First-principles data

We ran HSE on a pair made of substitutional niobium on the hafnium site and substitutional indium on the hafnium site in monoclinic HfO$_{2}$ (charge +1, spin 1/2, about C1 symmetry, nucleus: Hf with 7 O at 2.04 to 2.23 Å, 2.23 Å from the atom with the most spin) and found that its N↑ − N↓ in the atom's Voronoi cell is -0.012 electrons, its atomic p spin population ρ$_{p}$ (PAW sphere) is -0.001 electrons and its d contribution to the site's PAW-sphere spin magnetisation is -0.012 electrons.
We ran HSE on C on O's site next to F on O's site in α-Al2O3 (R-3c) (charge 0, spin 1/2, about C1 symmetry, nucleus: O with 4 Al at 1.84 to 1.97 Å, 2.86 Å from the atom with the most spin) and found that its atomic p spin population ρ$_{p}$ (PAW sphere) is 0.014 electrons.
When a Ga atom (neighbours O at 1.82, 1.84, 1.88 and 1.89 Å; nearest metal Ga at 2.94 Å; 4.28 Å from the defect) at an O vacancy holding one H (charge 0; as H on metal; the missing O was bonded to 2 Ga and 1 Zn; nearest metals Ga at 1.8 Å, Ga at 2.0 Å, Zn at 2.4 Å, Ga at 3.6 Å and Ga at 3.6 Å) in amorphous Ga-Zn oxide (Ga:Zn = 2:1) is calculated with LAK on r2SCAN geometries (remark: not checked against measurements; a learned potential made the glass; it may ionize in a larger cell; the isotropic part lacks core polarization; this form is never the stable one in HSE06), the Ga-69 isotropic HFCC is 89.0 MHz, the principal ⁶⁹Ga hyperfine coupling constant of smallest magnitude is 86.0 MHz, the gallium-69 principal hyperfine parameter A of intermediate magnitude is 86.0 MHz and the ⁶⁹Ga hyperfine tensor eigenvalue of greatest magnitude is 96.0 MHz.
When a Ga atom (neighbours O at 1.84, 1.89, 1.91 and 2.02 Å; nearest metal Ga at 3.15 Å; 5.85 Å from the defect) at an O vacancy holding one H (charge 0; as H on metal; the missing O was bonded to 1 In and 2 Ga; nearest metals Ga at 1.9 Å, In at 2.2 Å, Ga at 2.3 Å, Ga at 3.1 Å and Ga at 3.5 Å) in amorphous ternary oxide containing indium and gallium in a mole ratio of 1 to 5 is calculated with LAK on r2SCAN geometries (remark: a learned potential made the glass; this form is never the stable one in HSE06), the N$_{s}$↑ − N$_{s}$↓ in the atom's PAW sphere is 0.005 electrons, the p-electron spin moment of the atom within its PAW sphere is 0.005 electrons and the l = 2 spin population in the atom's PAW augmentation sphere is 0.001 electrons.
When a surface Ta atom (bonded to 3 N, and to 2 C and 2 O of the adsorbate; 0.1 Å above the adsorbate-free surface's top heavy atom) beside reacted Mo(CO)6 (split into C5MoO5 (on Ta) and CO (on Ta)) on bare θ-TaN(0001), ending in Ta (coverage 1.12 per nm²) is calculated with RPBE ΔSCF on r2SCAN+rVV10 geometries (remark: its lab check passed, but had no case like this; the surface is metastable, as it has a lower form; other products may be lower), the Ta 4f7/2 BE shift from the substrate signal is -0.20 eV.
When a pair made of a titanium-site vacancy and substitutional vanadium on the titanium site in rock-salt TiN (lowest-energy structure on the migration pathway) is calculated with GGA-PBEsol (remark: not checked against measurements), the solute local moment is 0.0 μ_B and the ΔM$_{tot}$ (defective minus pristine cell) is 0.0 μ_B.
We ran r²SCAN on the recoil ejection of S from the surface of initially clean Cu(111) surface with S at a coverage of 13.7 × 10¹⁴ cm⁻² (0.66 nm² slab at 0 K, outermost S launched along the outward normal, 4 bonds to substrate Cu) (remark: this method missed its lab check on differences between elements' cohesive energies) and found that its energy required to fully detach neutral S without re-optimisation of any atomic positions is 6.68 eV.
When the reaction La(HCOO)* + Cl* + HCOOH(g) → La(HCOO)2* + HCl(g) at a top La atom (originally bonded to 8 Cl) on (10$\bar{1}$0) LaCl$_{3}$ surface (1.96 nm² supercell) is calculated with r2SCAN+rVV10 (remark: not checked against measurements), the ligand-uptake reaction energy is -0.08 eV.
We ran DD-PBE0 on HSE06 geometries on Li on Ga's site next to S on O's site in beta-Ga2O3 (C2/m) (charge -1, spin 1/2, on the Ga site with 4 O at a mean 1.84 Å and the O site with 3 Ga at a mean 1.91 Å, about Cs symmetry, nucleus: S with 2 Ga at 2.30 Å and 1 Li at 2.37 Å, part of the defect and with the most spin) (remark: this charge is never the stable one; the isotropic part lacks core polarization) and found that its isotropic ³³S hyperfine constant is 13.4 MHz and its dipolar part T of the ³³S hyperfine tensor (A∥ = A$_{iso}$ + 2T) is 76.2 MHz.
We ran HSE on Al on Ge's site next to Al on Ge's site in alpha-quartz GeO2 (P3121) (in its lowest form at each charge) (remark: the pair may not be bound; not checked against measurements) and found that its (-1/-2) double acceptor level above the valence band is 3.13 eV, its ∂(ε(-1/-2) − E$_{VBM}$)/∂P is -28 meV/GPa and its pressure coefficient of the (-1/-2) transition level relative to the conduction band, as depth below the CBM is 84 meV/GPa.
When substitutional chromium on the gallium site in cubic GaAs (charge -1, spin 2, about Cs symmetry, nucleus: Cr with 4 As at 2.48 to 2.51 Å, part of the defect and with the most spin) is calculated with DD-PBE0 on HSE06 geometries, the N↑ − N↓ in the atom's Voronoi cell is 3.818 electrons.
We ran r²SCAN on an In atom (with a share of the trapped electrons; neighbours O at 2.16, 2.23, 2.27, 2.28 and 2.36 Å; nearest metal In at 3.05 Å; 1.74 Å from the defect) at an O vacancy with one H 2.0 Å away (charge -1; as H on metal; the missing O was bonded to 3 In; the metals nearest to the vacant site are In at 1.7 Å, In at 1.7 Å, In at 2.2 Å, Ga at 3.6 Å and Ga at 3.6 Å) in a-In–Ga–Zn–O with cation ratio In:Ga:Zn = 3:1:2 (remark: not checked against measurements; a learned potential made the glass; metals trap two of the electrons, and in HSE06 such forms are almost never as stable as charge +1; without the cell's charged background, about 0.2 eV higher per unit of positive charge; with the core hole its sign may differ) and found that its initial-state In 1s core-level binding energy shift relative to the In average in the defect-free film is 0.50 eV and its initial-state ΔBE(In 1s) vs. the same atom without the defect is 0.72 eV.
When an N atom (in C6H16HfN2; bonded to 2 C and Hf, and to Ga of the surface) of the adsorbed product of the step O-H* + O-Hf(NEtMe)3* → (O)2Hf(NEtMe)2* + HNEtMe (earlier: Hf(NEtMe)4 binds at O-H and loses NEtMe as HNEtMe) on amorphous InGaZnO$_{4}$ surface at a coverage of 6.9 OH per nm² (0.86 nm⁻² coverage) is calculated with HSE06 ΔSCF on r2SCAN+rVV10 geometries (remark: its lab check passed, but had no case like this; one small patch, and a learned potential made the glass; the surface is metastable, as it has a lower form; the product may have lower forms), the E$_{B}$(N 1s) (adsorbate-free surface E$_{vac}$ = 0, calibrated to one experimental line) is 403.98 eV.
When near-interfacial V_O defect with one N atom added, a-SiO$_{2}$ on a-InGaZnO$_{4}$ (6.3 Å into the a-InGaZnO$_{4}$ from interface 2) is calculated with TASK (remark: one site in one model; a metastable level in HSE06; the same calculation in HSE06 missed its lab check), the thermodynamic charge-state transition energy (+1/0) measured from the valence band top of amorphous InGaZnO$_{4}$ is 1.13 eV and the thermodynamic charge-state transition energy (0/-1) measured from the valence band top of amorphous InGaZnO$_{4}$ is 1.31 eV.
We ran r2SCAN+rVV10//rev-vdW-DF2 on the decomposition of surface-bound CHC(O)CHC(O)O to surface-bound CC(O)CHC(O)O and hydrogen adatom on Rh(100) (remark: the same calculation in rev-vdW-DF2 missed its lab check) and found that its forward barrier E$_{a}$,fwd, referenced to the adsorbed reactant is 0.62 eV.
We ran r2SCAN ΔSCF on HSE06 geometries on a Si atom (bonded to 3 N at 1.72 to 1.75 Å and 1 Se at 2.29 Å; bonded to the added Se; 6.0 Å into the amorphous Si3N4 from the other interface) at an N dangling bond (backed by two Si) with Se in place of the N (charge +1; spin moment 1 μB; 5.5 Å into the amorphous Si3N4 from the interface) in a stack of SiO2 on Si3N4 (remark: atoms' shifts narrowly missed their lab check; one small model of the interface; the mean of any spin-split line; the frozen core made Si's shifts 12% too large in test molecules) and found that its silicon 2p binding energy minus its average over the interior of the amorphous Si$_{3}$N$_{4}$ lacking the defect is 0.86 eV.
When gaseous GaEtCl2 (name: dichloro(ethyl)gallium) is calculated with G0W0@ωB97X-D3(BJ)//ωB97X-D3(BJ) (remark: not checked against measurements), the binding energy of the occupied level numbered 14 from the HOMO, degenerate sets counted once is 27.3 eV and the binding energy of the occupied level numbered 15 from the HOMO, degenerate sets counted once is 27.3 eV.
We ran HSE06-D3(BJ)//r2SCAN+rVV10 on the reaction Cl(g) + H* → HCl(g) (abstraction by a radical) at a surface Sn atom next to Ge on H-terminated Ge(001)-(2×1) (2.56 nm² supercell) (remark: r2SCAN+rVV10 missed its lab check on barriers; no saddle was found) and found that its E$_{a}$,overall incl. desorption (largest energy increase from any state to a later one) is 0.24 eV.
We ran HSE on a pair made of antisite silicon on the hafnium sublattice and substitutional aluminum on the silicon site in hafnon (HfSiO$_{4}$) (charge 0, spin 1/2, about C1 symmetry, nucleus: Al with 4 O at 1.73 to 1.87 Å, part of the defect, 1.87 Å from the atom with the most spin) (remark: a lower, rearranged state exists) and found that its N↑ − N↓ in the atom's Voronoi cell is -0.002 electrons, its N$_{s}$↑ − N$_{s}$↓ in the atom's PAW sphere is -0.001 electrons, its atomic p spin population ρ$_{p}$ (PAW sphere) is -0.003 electrons and its d contribution to the site's PAW-sphere spin magnetisation is 0.001 electrons.
We ran r2SCAN ΔSCF on a pair made of beryllium at an interstitial site and substitutional aluminum on the gallium site in wurtzite GaN (P6$_{3}$mc, #186) (charge +2, atom: Be with 3 N at 1.67 to 1.68 Å, 1 Al at 2.24 Å and 5 Ga at 2.26 to 2.59 Å, part of the defect) (remark: such values missed their lab check, which had only other elements; functionals differ on Be's initial-state shifts) and found that its initial-state contribution to the Be 1s core-level shift relative to substitutional Be on the Ga site in charge state -1 is 2.72 eV and its final-state contribution to the Be 1s core-level shift relative to Be on the Ga site in charge state -1 is -0.02 eV.
When an O atom (bonded to 2 In and 1 Ga; 2.86 Å from the defect) at an O vacancy (charge 0; the missing O was bonded to 2 In and 2 Ga; nearest metals Ga at 1.3 Å, In at 1.9 Å, In at 2.2 Å, Ga at 2.6 Å and Ga at 3.6 Å) in amorphous ternary oxide containing indium and gallium in a mole ratio of 1 to 1 is calculated with r²SCAN (remark: not checked against measurements; a learned potential made the glass; with the core hole its sign may differ), the initial-state O 1s core-level binding energy shift relative to the O average in the defect-free film is -0.31 eV and the initial-state ΔBE(O 1s) vs. the same atom without the defect is -0.01 eV.
When the aqueous cleavage of the Si-O bond of Si(OH)2F-OSi(OH)3 (a cluster model of SiO2) by H3PO4 (6 further explicit waters, etchant at 1 mol/L, associative path) is calculated with ωB97M-V/SMD//B3LYP-D4 (remark: this method missed its lab check), the Gibbs free energy of the product complex relative to the separated reactants at 25 °C is 16.4 kJ mol⁻¹.
When the second transition state in the aqueous cleavage of the Si-H bond of Si(OSiH3)2(SiH3)-H (a cluster model of silicon's native oxide) by F⁻ with NH4⁺ (3 further explicit waters, etchant at 1 mol/L, its parts already together, associative path; at this point: Si-N forms, Si-H breaks and H transfer) is calculated with B3LYP-D4/C-PCM, the r(Si–H_leaving) is 2.037 angstrom and the imaginary frequency (absolute value) is 1044 cm⁻¹.
We ran r²SCAN on the P_Si point defect near the Si$_{4}$O$_{5}$N$_{2}$/Si(001) interface (3.5 Å on the silicon side of interface no. 1) (remark: one site in one model; shallow levels aren't counted) and found that its charge state stable for all Fermi levels in the Si band gap is 1 e.
When an O atom (bonded to 4 In; 3.61 Å from the defect) at interstitial H (charge +1; as a hydroxyl; nearest metals In at 2.4 Å, In at 2.4 Å, In at 2.5 Å, In at 2.7 Å and In at 3.5 Å) in amorphous In2O3 is calculated with r²SCAN (remark: such values missed their lab check; a learned potential made the glass; the structure isn't a minimum in HSE06), the electric quadrupole coupling constant C_Q of the O-17 nucleus is -1.35 MHz and the electric-field-gradient (EFG) asymmetry η is 0.24.
When an O atom (bonded to 1 Ga and 2 Zn; 2.75 Å from the defect) at an O vacancy (charge +2; the missing O was bonded to 1 Ga and 2 Zn; nearest metals Zn at 1.9 Å, Ga at 2.4 Å, Zn at 2.4 Å, Ga at 2.7 Å and Zn at 2.8 Å) in amorphous ternary oxide containing gallium and zinc in a mole ratio of 1 to 1 is calculated with HSE06 on r2SCAN geometries (remark: such values missed their lab check; a learned potential made the glass), the electric quadrupole coupling constant C_Q of the O-17 nucleus is 5.35 MHz.
When substitutional rhenium on the niobium site in B-Nb$_{2}$O$_{5}$ is calculated with HSE (remark: spin-orbit coupling matters here, and is left out; less sure for a partly filled d or f shell; a charge may not be stable; the host's gap is unsure), the (+1/0) donor level above the valence band is 2.88 eV, the (+1/0) donor level below the conduction band is 1.20 eV, the (0/-1) acceptor level above the valence band is 2.97 eV and the (0/-1) acceptor level below the conduction band is 1.11 eV.
When substitutional palladium on the zirconium site in hafnium zirconium oxide HfZrO$_{4}$ (P$\bar{1}$, #2) (ordered alloy) is calculated with DD-RSH-CAM, the nearest-neighbor Pd-O distance (charge state -3) is 2.09 angstrom, the displacement of Pd from the lattice site in charge state -3 is 0.72 angstrom, the nearest-neighbor Pd-O distance (charge state -4) is 1.95 angstrom and the displacement of Pd from the lattice site in charge state -4 is 1.26 angstrom.
When a Zn atom (bonded to 4 O; 3.07 Å from the defect) at interstitial H (charge +1; as a hydroxyl; nearest metals Zn at 2.3 Å, Zn at 2.4 Å, Ga at 2.5 Å, Zn at 2.6 Å and Ga at 2.7 Å) in a-In–Ga–Zn–O with cation ratio In:Ga:Zn = 1:3:6 is calculated with r²SCAN (remark: such values missed their lab check; a learned potential made the glass), the ⁶⁷Zn quadrupolar coupling constant C_Q is -15.6 MHz and the electric-field-gradient (EFG) asymmetry η is 0.64.
When the reaction Cu(dmap)2* + H* → Cu(dmap)* + Hdmap* on Al-terminated θ-CuAl2(001) (Hdmap: 1-dimethylamino-2-propanol, dmap: 1-dimethylamino-2-propoxide) is calculated with harmonic transition-state theory on rev-vdW-DF2 (remark: this method missed its lab check on barriers), the log₁₀(k_−1/s⁻¹), reverse step, per site with θ = 1 for each reacting adsorbate, T = 300 °C is 5.6.
When the aqueous oxidation of the Si-Si bond of SiF3-SiH2CH3 (a cluster model of carbon-doped silicon) by H2O2 (extra explicit H2O: 3, etchant: 1 mol/L, reaction type: multistep oxidation) is calculated with LC-ωPBE-D3(BJ)/SMD//B3LYP-D4 (remark: this method missed its lab check; the change with temperature is unreliable), the log10 of the pseudo-first-order Eyring rate constant per bond in s⁻¹ at 80 °C and 1 mol/L etchant is -1.7.
We ran r²SCAN on a recoil event initiated on the molybdenum sublattice of molybdenum sulfide MoS$_{2}$ (2H polytype, 6-fold S-coordinated, 150-atom supercell at 0 K, r2SCAN+rVV10 lattice constants, recoil along [1 -0.71 -0.29 -0.73], 24° from the nearest bond direction, impact parameter 1.0 Å to the S atom 2.2 Å ahead, single trajectory at a 20.6 eV recoil) (remark: not checked against measurements) and found that its highest potential energy of any trajectory frame, referenced to the ideal crystal is 16.83 eV.